Computed values

| Formula | Case | Method | Remark | Result |
|---|---|---|---|---|
| Si substituting for Co at the coincidence interface of B20 CoSi(001) with N-terminated TiN(111) | one antisite atom per 1.15 nm², matched at 6:15 surface cells, rotated by 0°, TiN strained by 1.5% and -2.4% | r²SCAN | not checked against measurements; an idealized interface, with no sites tried inside the TiN; r2SCAN probably overstates its magnetism; may not be fully relaxed; the host has moments that may be an artifact; the interface was relaxed in a higher electronic state | surface segregation energy of an antisite defect in bulk CoSi to the CoSi fracture surface, negative if bound -2.13 eV |
| substitutional S (for Si) at the B20-CoSi/bcc-Ta (001)/(110) coincidence interface | solute coverage 1 atom per 1.15 nm², 6:15 coincidence cell, 1° rotation, Ta strained 2.7% and -3.2% | r²SCAN | not checked against measurements; an idealized interface, with no sites tried inside the Ta; r2SCAN probably overstates its magnetism; the host has moments that may be an artifact; the interface was relaxed in a higher electronic state; the conductor would break within itself first | ΔE_seg (substitutional in bulk CoSi → Ta fracture surface, negative means binding) -3.83 eV |